Calculated properties

Compound  System  Theory  Remark  ⁷¹Ga C_Q [MHz]  Electric field gradient asymmetry parameter
amorphous InGaZnO4  Ga atom (bonded to 4 O; 2.65 Å from the defect) at an O vacancy (charge 0; the missing O was bonded to 1 In, 1 Ga and 2 Zn; nearest metals In at 1.7 Å, Zn at 1.9 Å, Zn at 2.1 Å, Ga at 2.6 Å and In at 3.3 Å)  r²SCAN  such values missed their lab check; a learned potential made the glass; the sign means little, as η is near 1  22.6  0.97